## Sr-Au-In compound Sr3Au2In (space group P4/mmm)
r²SCAN results
Fermi-level DOS projected onto Sr 4d orbitals (per eV per Sr atom): 0.59
Fermi-level DOS projected onto Au 5d orbitals (per eV per Au atom): 0.041
Fermi-level DOS projected onto In 5s orbitals (per eV per In atom): 0.042
Fermi-level DOS projected onto In 5p orbitals (per eV per In atom): 0.71

## NdCo2B2 (space group P21/c)
r²SCAN results
Fermi-level DOS projected onto Nd 5d orbitals (per eV per Nd atom): 0.35
Fermi-level DOS projected onto Co 3d orbitals (per eV per Co atom): 0.63
Fermi-level DOS projected onto B 2p orbitals (per eV per B atom): 0.21

## Fe-Ir compound FeIr3 (space group Imm2)
r²SCAN results
Fermi-level DOS projected onto Fe 3d orbitals (per eV per Fe atom): 0.50
Fermi-level DOS projected onto Ir 5d orbitals (per eV per Ir atom): 0.59

## Ca-Co-Ga compound CaCo2Ga3 (space group Cmcm)
r²SCAN results
Fermi-level DOS projected onto Ca 3d orbitals (per eV per Ca atom): 0.28
Fermi-level DOS projected onto Co 3d orbitals (per eV per Co atom): 0.87
Fermi-level DOS projected onto Ga 4s orbitals (per eV per Ga atom): 0.029
Fermi-level DOS projected onto Ga 4p orbitals (per eV per Ga atom): 0.29

## La-Cu-Ga compound LaCu4Ga6 (space group P-6m2)
r²SCAN results
Fermi-level DOS projected onto La 5d orbitals (per eV per La atom): 0.44
Fermi-level DOS projected onto La 4f orbitals (per eV per La atom): 0.20
Fermi-level DOS projected onto Cu 3d orbitals (per eV per Cu atom): 0.093
Fermi-level DOS projected onto Ga 4s orbitals (per eV per Ga atom): 0.11
Fermi-level DOS projected onto Ga 4p orbitals (per eV per Ga atom): 0.26

## Fe-Ni-Ir compound Fe6NiIr (space group Cmmm)
r²SCAN results
Fermi-level DOS projected onto Fe 3d orbitals (per eV per Fe atom): 0.40
Fermi-level DOS projected onto Ni 3d orbitals (per eV per Ni atom): 0.73
Fermi-level DOS projected onto Ir 5d orbitals (per eV per Ir atom): 0.25

## Rb3Na2HgF9 (space group P-3m1)
r²SCAN results
Fermi-level DOS projected onto Hg 5d orbitals (per eV per Hg atom): 0.96
Fermi-level DOS projected onto F 2p orbitals (per eV per F atom): 0.83

## Ca-Sn compound Ca2Sn3 (space group P4/mbm)
r²SCAN results
Fermi-level DOS projected onto Ca 3d orbitals (per eV per Ca atom): 0.25
Fermi-level DOS projected onto Sn 5s orbitals (per eV per Sn atom): 0.086
Fermi-level DOS projected onto Sn 5p orbitals (per eV per Sn atom): 0.42

## PdTiTe2 (space group P21/c)
r2SCAN+rVV10 results
Fermi-level DOS projected onto Pd 4d orbitals (per eV per Pd atom): 0.051
Fermi-level DOS projected onto Ti 3d orbitals (per eV per Ti atom): 0.27
Fermi-level DOS projected onto Te 5s orbitals (per eV per Te atom): 0.001
Fermi-level DOS projected onto Te 5p orbitals (per eV per Te atom): 0.040

## barium nitride (BaN4) (space group P-1)
r²SCAN results
Fermi-level DOS projected onto Ba 5d orbitals (per eV per Ba atom): 0.29
Fermi-level DOS projected onto N 2p orbitals (per eV per N atom): 0.46

## yttrium magnesium rhodium silicide (Y2MgRh4Si3) (space group P-4m2)
r²SCAN results
Fermi-level DOS projected onto Y 4d orbitals (per eV per Y atom): 0.96
Fermi-level DOS projected onto Rh 4d orbitals (per eV per Rh atom): 0.46
Fermi-level DOS projected onto Si 3p orbitals (per eV per Si atom): 0.57

## Y2IrGeSi (space group C2/m)
r²SCAN results
Fermi-level DOS projected onto Y 4d orbitals (per eV per Y atom): 0.53
Fermi-level DOS projected onto Ir 5d orbitals (per eV per Ir atom): 0.40
Fermi-level DOS projected onto Ge 4s orbitals (per eV per Ge atom): 0.014
Fermi-level DOS projected onto Ge 4p orbitals (per eV per Ge atom): 0.18
Fermi-level DOS projected onto Si 3p orbitals (per eV per Si atom): 0.21

## AgPt2F11 (space group I4/mcm)
r²SCAN results
Fermi-level DOS projected onto Ag 4d orbitals (per eV per Ag atom): 1.07
Fermi-level DOS projected onto Pt 5d orbitals (per eV per Pt atom): 1.84
Fermi-level DOS projected onto F 2p orbitals (per eV per F atom): 0.42

## GdMn12 (space group Imm2)
r²SCAN results
Fermi-level DOS projected onto Gd 5d orbitals (per eV per Gd atom): 0.69
Fermi-level DOS projected onto Gd 4f orbitals (per eV per Gd atom): 0.020
Fermi-level DOS projected onto Mn 3d orbitals (per eV per Mn atom): 0.31

## L21 Ni2ZrAl
r²SCAN results
Fermi-level DOS projected onto Ni 3d orbitals (per eV per Ni atom): 0.82
Fermi-level DOS projected onto Zr 4d orbitals (per eV per Zr atom): 0.85
Fermi-level DOS projected onto Al 3p orbitals (per eV per Al atom): 0.42

## potassium chromium neptunium sulfide (K3CrNp3S8) (space group R-3m)
r2SCAN+rVV10 results
Fermi-level DOS projected onto Cr 3d orbitals (per eV per Cr atom): 0.011
Fermi-level DOS projected onto Np 6d orbitals (per eV per Np atom): 0.080
Fermi-level DOS projected onto Np 5f orbitals (per eV per Np atom): 0.65
Fermi-level DOS projected onto S 3p orbitals (per eV per S atom): 0.054

## Ca-Pd-Bi compound Ca3Pd2Bi3 (space group Cmcm)
r2SCAN+rVV10 results
Fermi-level DOS projected onto Ca 3d orbitals (per eV per Ca atom): 0.17
Fermi-level DOS projected onto Pd 4d orbitals (per eV per Pd atom): 0.24
Fermi-level DOS projected onto Bi 6s orbitals (per eV per Bi atom): 0.027
Fermi-level DOS projected onto Bi 6p orbitals (per eV per Bi atom): 0.40

## Ir-Cu-Zn compound IrCu4Zn4 (space group I4/mmm)
r²SCAN results
Fermi-level DOS projected onto Ir 5d orbitals (per eV per Ir atom): 0.69
Fermi-level DOS projected onto Cu 3d orbitals (per eV per Cu atom): 0.086
Fermi-level DOS projected onto Zn 3d orbitals (per eV per Zn atom): 0.010

## Ta-Cr-Al compound Ta3Cr8Al (space group P3m1)
r²SCAN results
Fermi-level DOS projected onto Ta 5d orbitals (per eV per Ta atom): 0.27
Fermi-level DOS projected onto Cr 3d orbitals (per eV per Cr atom): 0.59
Fermi-level DOS projected onto Al 3p orbitals (per eV per Al atom): 0.061

## Sc-Mg-Pd compound Sc2MgPd9 (space group P4/mmm)
r²SCAN results
Fermi-level DOS projected onto Sc 3d orbitals (per eV per Sc atom): 0.43
Fermi-level DOS projected onto Pd 4d orbitals (per eV per Pd atom): 0.71

## Ta-Nb-Mo compound Ta4NbMo (space group C2/m)
r²SCAN results
Fermi-level DOS projected onto Ta 5d orbitals (per eV per Ta atom): 0.90
Fermi-level DOS projected onto Nb 4d orbitals (per eV per Nb atom): 1.17
Fermi-level DOS projected onto Mo 4d orbitals (per eV per Mo atom): 0.76

## Pd-Ag-Au compound PdAg4Au3 (space group C2/m)
r²SCAN results
Fermi-level DOS projected onto Pd 4d orbitals (per eV per Pd atom): 0.32
Fermi-level DOS projected onto Ag 4d orbitals (per eV per Ag atom): 0.038
Fermi-level DOS projected onto Au 5d orbitals (per eV per Au atom): 0.10

## tin bismuth antimonide (Sn5BiSb4) (space group I4/mmm)
r2SCAN+rVV10 results
Fermi-level DOS projected onto Sn 5s orbitals (per eV per Sn atom): 0.098
Fermi-level DOS projected onto Sn 5p orbitals (per eV per Sn atom): 0.24
Fermi-level DOS projected onto Bi 6s orbitals (per eV per Bi atom): 0.025
Fermi-level DOS projected onto Bi 6p orbitals (per eV per Bi atom): 0.37
Fermi-level DOS projected onto Sb 5s orbitals (per eV per Sb atom): 0.030
Fermi-level DOS projected onto Sb 5p orbitals (per eV per Sb atom): 0.38

## PaUSbN2 (space group I4mm)
r²SCAN results
Fermi-level DOS projected onto Pa 6d orbitals (per eV per Pa atom): 0.011
Fermi-level DOS projected onto Pa 5f orbitals (per eV per Pa atom): 0.10
Fermi-level DOS projected onto U 6d orbitals (per eV per U atom): 0.030
Fermi-level DOS projected onto U 5f orbitals (per eV per U atom): 0.40
Fermi-level DOS projected onto Sb 5s orbitals (per eV per Sb atom): 0.001
Fermi-level DOS projected onto Sb 5p orbitals (per eV per Sb atom): 0.048

## lanthanum ruthenium boride (La2Ru7B8) (space group P4_2/m)
r²SCAN results
Fermi-level DOS projected onto La 5d orbitals (per eV per La atom): 0.095
Fermi-level DOS projected onto La 4f orbitals (per eV per La atom): 0.022
Fermi-level DOS projected onto Ru 4d orbitals (per eV per Ru atom): 0.16
Fermi-level DOS projected onto B 2p orbitals (per eV per B atom): 0.050

## Mn3Fe2SiC (space group Cmcm)
r²SCAN results
Fermi-level DOS projected onto Mn 3d orbitals (per eV per Mn atom): 0.37
Fermi-level DOS projected onto Fe 3d orbitals (per eV per Fe atom): 0.46
Fermi-level DOS projected onto Si 3p orbitals (per eV per Si atom): 0.14
Fermi-level DOS projected onto C 2p orbitals (per eV per C atom): 0.12

## Tm2Zn17 (space group R-3m)
r²SCAN results
Fermi-level DOS projected onto Tm 5d orbitals (per eV per Tm atom): 0.65
Fermi-level DOS projected onto Zn 3d orbitals (per eV per Zn atom): 0.006

## Au-Rh-In compound Au2RhIn (space group P4/mmm)
r²SCAN results
Fermi-level DOS projected onto Au 5d orbitals (per eV per Au atom): 0.045
Fermi-level DOS projected onto Rh 4d orbitals (per eV per Rh atom): 0.40
Fermi-level DOS projected onto In 5s orbitals (per eV per In atom): 0.080
Fermi-level DOS projected onto In 5p orbitals (per eV per In atom): 0.17

## yttrium zinc sulfide (Y4Zn2S) (space group C2/m)
r²SCAN results
Fermi-level DOS projected onto Y 4d orbitals (per eV per Y atom): 0.64
Fermi-level DOS projected onto Zn 3d orbitals (per eV per Zn atom): 0.008
Fermi-level DOS projected onto S 3p orbitals (per eV per S atom): 0.036

## strontium platinum gallium germanide (Sr2Pt3GaGe4) (space group P-4m2)
r²SCAN results
Fermi-level DOS projected onto Sr 4d orbitals (per eV per Sr atom): 0.33
Fermi-level DOS projected onto Pt 5d orbitals (per eV per Pt atom): 0.26
Fermi-level DOS projected onto Ga 4s orbitals (per eV per Ga atom): 0.087
Fermi-level DOS projected onto Ga 4p orbitals (per eV per Ga atom): 0.19
Fermi-level DOS projected onto Ge 4s orbitals (per eV per Ge atom): 0.055
Fermi-level DOS projected onto Ge 4p orbitals (per eV per Ge atom): 0.37

## Na3CrZr2S6 (space group C2/m)
r²SCAN results
Fermi-level DOS projected onto Cr 3d orbitals (per eV per Cr atom): 0.22
Fermi-level DOS projected onto Zr 4d orbitals (per eV per Zr atom): 1.17
Fermi-level DOS projected onto S 3p orbitals (per eV per S atom): 0.076

## barium palladium arsenide (Ba2Pd3As2) (space group P2_1/c)
r2SCAN+rVV10 results
Fermi-level DOS projected onto Ba 5d orbitals (per eV per Ba atom): 0.11
Fermi-level DOS projected onto Pd 4d orbitals (per eV per Pd atom): 0.11
Fermi-level DOS projected onto As 4s orbitals (per eV per As atom): 0.014
Fermi-level DOS projected onto As 4p orbitals (per eV per As atom): 0.17